Simulation summary

transition state 3 in the aqueous-phase In–O scission of the In$_{2}$O$_{3}$ model cluster In(OH)$_{2}$(H$_{2}$O)-OIn(OH)$_{2}$(H$_{2}$O) by H$_{3}$PO$_{4}$ (3 further explicit waters, etchant at 1 mol/L, a path on which the metal first binds the new group; at this point: In-O forms) was studied in ωB97M-V/SMD//B3LYP-D4, where its bond order (Wiberg) of the In–O linkage to the departing fragment equals 0.36, its q$_{IAO}$(central In) equals 1.55 e, its IAO charge on the leaving O equals -0.90 e and its In-O Wiberg bond order (forming bond) equals 0.14.
the second intermediate in the aqueous cleavage of the In-O bond of In(OH)2(H2O)-OSi(OH)3 (a cluster model of a silicate of In) by F⁻ (3 further explicit waters, etchant at 1 mol/L, a path on which the metal first binds the new group; at this point: with the bond whole and a new group other than water on the metal) was studied in ωB97M-V/SMD//B3LYP-D4, where its bond order (Wiberg) of the In–O linkage to the departing fragment equals 0.21, its q$_{IAO}$(central In) equals 1.60 e, its IAO charge on the leaving O equals -0.89 e and its Wiberg bond index (WBI) for the new In-F bond equals 0.42.
Within ωB97M-V/SMD//B3LYP-D4, the first transition state in the aqueous cleavage of the In-O bond of In(OH)2(H2O)-OSn(OH)3 (a cluster model of an oxide of In, Ga, Zn or Sn, such as IGZO or ITO) by HF (3 further explicit waters, etchant at 1 mol/L, a path on which the metal first binds the new group; at this point: In-F forms) is found to have a bond order (Wiberg) of the In–O linkage to the departing fragment of 0.37, a q$_{IAO}$(central In) of 1.63 e, an IAO charge on the leaving O of -0.87 e and an In-F Wiberg bond order (forming bond) of 0.10.
the second intermediate in the aqueous cleavage of the In-O bond of In(OH)2(H2O)-OGa(OH)2(H2O) (a cluster model of an oxide of In, Ga, Zn or Sn, such as IGZO or ITO) by oxalic acid (3 further explicit waters, etchant at 1 mol/L, a path on which the metal first binds the new group; at this point: with the bond whole and a new group other than water on the metal) was studied in ωB97M-V/SMD//B3LYP-D4, where its bond order (Wiberg) of the In–O linkage to the departing fragment equals 0.32, its q$_{IAO}$(central In) equals 1.58 e and its IAO charge on the leaving O equals -0.85 e.